First-principles data

Calculations on cubic PbS(111) with a tetragonal MoO2(100) overlayer with r2SCAN+rVV10 (remark: this method failed a lab check: work of separation) yield a work of separation per unit area of 0.30 J/m2. With r2SCAN+rVV10, we obtain for cubic GaSb(100) with an orthorhombic BaZnOS(010) overlayer a work of separation per unit area of 0.54 J/m2, a shortest interatomic distance across the interface of 2.42 Å and an interface dipole of -0.85 eV. Calculations on tetragonal AgAlSe2(101) with a tetragonal AgGaSe2(101) overlayer with r2SCAN+rVV10 yield a work of separation per unit interface area of 1.08 J/m2, a shortest interatomic distance across the interface of 2.39 Å and an interface dipole of -0.31 eV. Calculations on P-62m Yb3Si5(10-11) on I4/mmm SrO2(001) with r2SCAN+rVV10 (remark: this method failed a lab check: work of separation) yield a work of separation per unit area of 4.79 J/m2. With r2SCAN+rVV10, we obtain for rhombohedral LaAlO3(10-14) with a monoclinic TaSb2(20-1) overlayer (remark: this method failed a lab check: work of separation) a work of separation per unit area of 0.54 J/m2. Calculations on rhombohedral Al2O3(01-12) with a monoclinic HfS3(001) overlayer with r2SCAN+rVV10 yield a work of separation per unit area of 0.40 J/m2, a shortest interatomic distance across the interface of 2.91 Å and an interface dipole of -0.49 eV. With r2SCAN+rVV10, we obtain for orthorhombic Sr2Ta2O7(010) with a tetragonal Si3Ge(112) [diamond structure (110)] overlayer a work of separation per unit area of 1.03 J/m2, a shortest interatomic distance across the interface of 1.76 Å and an interface dipole of 1.67 eV. Calculations on hexagonal BeO(10-10) with an orthorhombic BaPdS2(110) overlayer with r2SCAN+rVV10 yield a work of separation per unit area of 0.44 J/m2, a shortest interatomic distance across the interface of 2.66 Å and an interface dipole of -0.33 eV. Calculations on Ni(111) on a CdF2(111) substrate with r2SCAN+rVV10 (remark: this method failed a lab check: a work of adhesion's change between two substrates) yield an interface separation energy of 0.94 J/m2, a work of adhesion W_ad (at most 2γ_metal) of 0.94 J/m2 and an angle of contact of 128 deg. With r2SCAN+rVV10, we obtain for orthorhombic RuSb2(101) with a tetragonal VNi3(001) overlayer (remark: this method failed a lab check: work of separation) a work of separation per unit area of 3.45 J/m2. With r2SCAN+rVV10, we obtain for trigonal Ge2Sb2Te5(0001) with a trigonal SrMg2N2(0001) overlayer a work of separation per unit area of 0.49 J/m2, a shortest interatomic distance across the interface of 2.97 Å and an interface dipole of -0.73 eV. Calculations on hexagonal BeO(11-20) with a trigonal Te(10-10) overlayer with r2SCAN+rVV10 yield a work of separation per unit area of 0.27 J/m2, a shortest interatomic distance across the interface of 3.13 Å and an interface dipole of -0.13 eV. Calculations on cubic Ge(100) with a tetragonal MgF2(100) overlayer with r2SCAN+rVV10 yield a work of separation per unit area of 0.39 J/m2, a shortest interatomic distance across the interface of 2.12 Å and an interface dipole of 0.45 eV. With r2SCAN+rVV10, we obtain for Amm2 BaTiO3(100) on Fm-3m CaSe(100) a work of separation per unit area of 1.51 J/m2, a shortest interatomic distance across the interface of 2.56 Å and an interface dipole of -0.22 eV. Calculations on R-3m KErS2(10-14) on F-43m InAs(110) with r2SCAN+rVV10 yield a work of separation per unit area of 0.50 J/m2, a shortest interatomic distance across the interface of 2.67 Å and an interface dipole of -1.01 eV. Calculations on orthorhombic FeSe2(001) with a benitoite-type BaTiSi3O9(11-20) overlayer with r2SCAN+rVV10 yield a work of separation per unit area of 0.53 J/m2, a shortest interatomic distance across the interface of 1.93 Å and an interface dipole of 1.71 eV. With r2SCAN+rVV10, we obtain for α-B6O(10-11) with a zircon-type NbBO4(110) overlayer a work of separation per unit area of 3.14 J/m2, a shortest interatomic distance across the interface of 1.47 Å and an interface dipole of 0.06 eV. With r2SCAN+rVV10, we obtain for orthorhombic ScGe2(010) with an orthorhombic Cr3C2(001) overlayer a work of separation per unit area of 4.23 J/m2, a shortest interatomic distance across the interface of 2.47 Å and a Φ(film) − Φ(substrate) of -0.26 eV. With r2SCAN+rVV10, we obtain for In(101) on a Ta-terminated ε-TaN-type TaN(0001) substrate an interface separation energy of 3.52 J/m2, a work of adhesion W_ad (at most 2γ_metal) of 1.03 J/m2, an angle of contact of 0 deg and an interface distance d_int of 2.08 Å. Calculations on face-centered cubic Al(100) with a monoclinic NbSe3(10-1) overlayer with r2SCAN+rVV10 yield a work of separation per unit area of 0.45 J/m2, a shortest interatomic distance across the interface of 2.52 Å and a Φ(film) − Φ(substrate) of 0.44 eV. Calculations on Cu3Au(111) on a diamond-type C(111) substrate with r2SCAN+rVV10 (remark: this method failed its lab check) yield an interface separation energy of 1.23 J/m2, a work of adhesion W_ad (at most 2γ_metal) of 1.23 J/m2 and an angle of contact of 104 deg. Calculations on tetragonal AlInP2(100) [zincblende (110)] with a cubic Si(100) overlayer with r2SCAN+rVV10 yield a work of separation per unit area of 1.88 J/m2, a shortest interatomic distance across the interface of 2.21 Å and an interface dipole of 0.13 eV. With r2SCAN+rVV10, we obtain for half-Heusler TaRuSb(100) with a tetragonal Pt2Si(100) overlayer (remark: this method failed a lab check: work of separation) a work of separation per unit area of 2.77 J/m2. With r2SCAN+rVV10, we obtain for rhombohedral Ba2NF(10-14) with a cubic BaNbO3(100) overlayer (remark: this method failed a lab check: work of separation) a work of separation per unit area of 2.90 J/m2. With r2SCAN+rVV10, we obtain for hexagonal InGaO3(0001) with an orthorhombic CaTi2O4(001) overlayer (remark: this method failed a lab check: work of separation) a work of separation per unit area of 2.39 J/m2. Calculations on orthorhombic InI(010) with a tetragonal MgF2(100) overlayer with r2SCAN+rVV10 yield a work of separation per unit area of 0.18 J/m2, a shortest interatomic distance across the interface of 2.93 Å and an interface dipole of -0.14 eV. Calculations on tetragonal InGaAs2(100) [zincblende (110)] with a cubic SrS(100) overlayer with r2SCAN+rVV10 yield a work of separation per unit area of 0.37 J/m2, a shortest interatomic distance across the interface of 2.74 Å and an interface dipole of -0.90 eV. Calculations on Fd-3m LiZn(100) on Pbcm CaNb2O4(100) with r2SCAN+rVV10 (remark: this method failed a lab check: work of separation) yield a work of separation per unit area of 1.20 J/m2. With r2SCAN+rVV10, we obtain for orthorhombic Li2PdO2(001) with a Cu3Au-type VIr3(100) overlayer (remark: this method failed a lab check: work of separation) a work of separation per unit area of 1.69 J/m2. Calculations on cubic MgAl2O4(111) with a hexagonal GaN(11-20) overlayer with r2SCAN+rVV10 yield a work of separation per unit area of 2.09 J/m2, a shortest interatomic distance across the interface of 1.79 Å and an interface dipole of 2.16 eV. Calculations on rhombohedral Sb2Te3(0001) with a TiSi2(010) [Fddd] overlayer with r2SCAN+rVV10 (remark: this method failed a lab check: work of separation) yield a work of separation per unit area of 0.95 J/m2. With r2SCAN+rVV10, we obtain for loellingite FeAs2(101) with an orthorhombic V2B3(010) overlayer (remark: this method failed a lab check: work of separation) a work of separation per unit area of 4.11 J/m2.